DFT results

PET-MAD (a learned potential, grain ang: 18, relaxed ang: 12) run on (10-15) grain boundary in ruthenium with carbon occupying interstice 2, carbon replacing the host atom at the spacious site and sulfur replacing that at the compressed site finished: segregation energy per point defect = -0.611 eV, excess volume = 0.962 Å
PET-MAD (a learned potential) run on a (11-21) grain boundary in Ru with O in hole 1 and S in hole 2, in a 2-fold cell finished: segregation energy per point defect = 0.0266 eV, grain boundary excess energy = 0.703 J m-2, excess volume = 0.691 Å
PET-MAD (a learned potential, unrelaxed) run on Si/amorphous Ti0.33Si0.67 interface (sample 3) with Al in place of Si at site 2 of layer 1 (neighboring atoms: 1 Ti and 4 Si) finished: impurity segregation energy from the bulk = -0.438 eV
r²SCAN (VASP, relaxed) run on selenium dopant occupying germanium site 3, surrounded by 4 Ti, 2 Ge and 1 Si, in the film of an a-Ti0.50(Si,Ge)0.50-on-Si0.5Ge0.5 contact (sample 4) finished: impurity segregation energy from the bulk = -2.43 eV, change in electron Schottky barrier height = 0.0524 eV, ΔV on dopant incorporation = 7.03 Å^3
HSE06 + spin-orbit coupling run on in-film Se-on-Si substitution with 2 Ti and 4 Si neighbours at the a-Ti0.50Si0.50-on-Si contact (site 1, wide sample 2) finished: impurity segregation energy from the bulk = -1.82 eV, change in electron Schottky barrier height = 0.0309 eV
B3LYP-D4 (Psi4) run on reaction of the H2Si moiety of H-capped cyclo-Si4O4 with HF finished: barrier = 0.794 eV, ΔE_rxn = -0.387 eV
a tunnelling model on r²SCAN (our DFT code, unrelaxed) run on B_Si at the a-Ti0.50Si0.50/Si contact (plane 3, site 1, 4 Si neighbours, sample 27) finished: decimal logarithm of the specific contact resistivity in ohm cm² = -9.11
r²SCAN (VASP, free layers: 2, layers: 4) run on chemisorbed oxygen on Sc(0001) with -4.8% lattice strain finished: O adsorption energy at 1/4 ML coverage = -6.46 eV, work function shift at 1/4 ML coverage = -0.06 eV, ν_⊥(O) at 1/4 ML = 353 cm-1
a tunnelling model on HSE06 + spin-orbit coupling run on Si/amorphous Ti0.50Si0.50 interface (sample 11) with In in place of Si at site 1 of layer 1 (neighboring atoms: 3 Ti and 3 Si) finished: decimal logarithm of the specific contact resistivity in ohm cm² = -8.54
LDA (SIESTA, on a learned potential's structure, single-ζ) run on a Σ7 twist (0001) grain boundary in Ru with S in hole 2 finished: grain boundary specific resistivity = 0.6518 fΩ m²
r²SCAN (CP2K, relaxed) run on silicon diffusion step along Si³⁺–O–Si⁴⁺ at a -3.0% strained SiO2/Si(110) interface (model D, crossing no. 7, Si–O–Si bond angle of 127°) finished: total-energy change for the migration step = -0.564 eV, hopping barrier = 0 eV
PET-MAD (a learned potential) run on C hopping along O-Si⁴⁺-O at a thick Si(001)/SiO2 interface, model A (around 18: Si-O-Si 136° and 129°) at +6.0% strain finished: formation energy E_f relative to the atom in bulk crystalline Si = 4.15 eV, hopping barrier = 2.79 eV